DFT results

r²SCAN gives the neutral N_{C} defect in Hf3CN2 (space group #139) (simulation box of 30 atoms) a density of states within about 0.4 eV of the Fermi level of 0.229 states/eV per atom.
PBEsol predicts that the Sb_{As} defect in antifluorite Rh2As (12.5% Sb doping) has a density of states within about 0.4 eV of the Fermi level of 0.401 states/eV per atom.
PBE predicts that CoPtB (space group #69) (remark: doubtful: the average over energy may be far from the value at the Fermi level itself, and can even change the other way) has a density of states within about 0.4 eV of the Fermi level of 0.861 states/eV per atom and a spin polarisation near the Fermi level of -48.79 %.
PBE gives PtNi3Si4 (space group #99) a density of states within about 0.4 eV of the Fermi level of 0.287 states/eV per atom.
r²SCAN gives the Ta_{W} defect in WMo5 (space group #10) (25% Ta doping) a density of states within about 0.4 eV of the Fermi level of 0.516 states/eV per atom.
RPBE gives the S_{N} defect (next to 4 Mo and 2 Nb) in NbMoN2 (space group #44) (25% S doping) a density of states within about 0.4 eV of the Fermi level of 0.311 states/eV per atom.
LDA predicts that HfTiSe4 (space group P-3m1) (remark: doubtful: the average over energy may be far from the value at the Fermi level itself, and can even change the other way) has a density of states within about 0.4 eV of the Fermi level of 0.247 states/eV per atom.
LDA gives Zr4MoC5 (space group R-3m) a density of states within about 0.4 eV of the Fermi level of 0.260 states/eV per atom.
PBE gives ZrTiN2 (space group #123) a density of states within about 0.4 eV of the Fermi level of 0.435 states/eV per atom.
r²SCAN gives Pt5Au3 (space group I4/mmm) a density of states within about 0.4 eV of the Fermi level of 0.829 states/eV per atom.
r2SCAN+SOC predicts that Nb2W2Al11Zn (space group #8) (far configuration) has a density of states within about 0.4 eV of the Fermi level of 0.228 states/eV per atom.
r2SCAN+rVV10 predicts that the Zr_{Ti} defect in HfTiCO (space group #160) (on 1 of 7 sublattice sites) has a density of states within about 0.4 eV of the Fermi level of 0.337 states/eV per atom.
LDA predicts that the B_{C} defect (site 2 of 2) in Si3CGe2 (space group #8) (16.7% B doping) has a density of states within about 0.4 eV of the Fermi level of 0.116 states/eV per atom.
AM05 gives Hf8AlGa3 (space group #89) a density of states within about 0.4 eV of the Fermi level of 0.945 states/eV per atom.
PBEsol predicts that anti-CdI2-type Ag2F has a density of states within about 0.4 eV of the Fermi level of 0.121 states/eV per atom.
r²SCAN predicts that the neutral V_{La} defect in LaRh3B2 (space group #191) (simulation box of 36 atoms) has a density of states within about 0.4 eV of the Fermi level of 0.398 states/eV per atom.
PBEsol predicts that Sn substituting for Al in NiAl (space group R-3m) (1 in 16) has a density of states within about 0.4 eV of the Fermi level of 0.483 states/eV per atom.
r²SCAN gives CoNiSi4 (space group #166) a density of states within about 0.4 eV of the Fermi level of 0.180 states/eV per atom.
r2SCAN+rVV10 predicts that In substituting for W (site 1 of 2) in NbW2MoS8 (space group P3m1) (1 in 6) has a density of states within about 0.4 eV of the Fermi level of 0.270 states/eV per atom.
revTPSS gives the Hf_{Ti} defect in δ-TiH2 (on 1 of 16 sublattice sites) a density of states within about 0.4 eV of the Fermi level of 0.461 states/eV per atom.
PBE+D3 predicts that Sn substituting for Tl in B2 MgTl (space group Pm-3m) (6.25% Sn) has a density of states within about 0.4 eV of the Fermi level of 0.402 states/eV per atom.
r²SCAN gives a neutral Zr vacancy in ZrTa2C3 (space group P-3m1) (24-atom cell) a density of states within about 0.4 eV of the Fermi level of 0.238 states/eV per atom.
PBE predicts that the neutral V_{Zr} defect (site 2 of 6) in YHfZr2 (space group #156) (simulation box of 48 atoms) has a density of states within about 0.4 eV of the Fermi level of 1.162 states/eV per atom.
PBEsol+D3(BJ) predicts that Ca2MgPbGe2 (space group #115) has a density of states within about 0.4 eV of the Fermi level of 0.418 states/eV per atom.
LDA predicts that TaSiAs (space group #129) has a density of states within about 0.4 eV of the Fermi level of 0.247 states/eV per atom.
PBEsol predicts that the Al_{Fe} defect in γ-TiFeH2 (space group #65) (12.5% Al doping) (remark: doubtful) has a density of states within about 0.4 eV of the Fermi level of 0.579 states/eV per atom, a spin polarisation near the Fermi level of 0.14 %, a net spin moment of the cell of 1.414 μB and a largest spin moment on one atom of 0.935 μB.
LDA predicts that Al3Co (space group #221) has a density of states within about 0.4 eV of the Fermi level of 0.386 states/eV per atom, a shear modulus (Hill average) of 69.69 GPa, a Young's modulus (Hill average) of 179.7 GPa, a highest zone-centre vibration of the computed cell of 415.2 cm⁻¹, an energy of mixing from Al and Co in the Fm-3m structure of -249.5 meV/atom and a Poisson's ratio (Hill average) of 0.289.
PBE gives Ta2NbC3 (space group #164) a density of states within about 0.4 eV of the Fermi level of 0.305 states/eV per atom.
PBE gives the neutral V_{Sc} defect (3-fold site) in Sc2SeTe2 (space group #187) (simulation box of 35 atoms) (remark: doubtful) a density of states within about 0.4 eV of the Fermi level of 0.120 states/eV per atom.
PBEsol predicts that the Se_{S} defect in ullmannite NiSbS (on 1 of 8 sublattice sites) has a density of states within about 0.4 eV of the Fermi level of 0.434 states/eV per atom.
r²SCAN gives the Te_{Sb} defect (next to 1 Ga and 3 In) in InGaSb2 (space group #8) (in-plane biaxial strain of +2%, (11-20) orientation (pseudocubic {110}), 1-in-18 substitution) a density of states within about 0.4 eV of the Fermi level of 0.109 states/eV per atom.
PW91 gives the neutral V_{W} defect (site 1 of 2) in WMoN2 (space group #156) (simulation box of 32 atoms) a density of states within about 0.4 eV of the Fermi level of 0.356 states/eV per atom.